{"formula": "N_i at the Σ3 (111)[11̄0] STGB in CsCl-type RuAl", "case": "6.49 solute atoms per nm²", "xc": "DFT (r2SCAN)", "remark": "the solute's site lies off the boundary plane", "minimum N-Al distance [Å]": 1.87, "minimum N-Ru distance [Å]": 2.05, "Bader charge on the nitrogen solute [e]": -1.74, "increase in normal expansion over the pure, solute-free grain boundary [Å]": 0.45}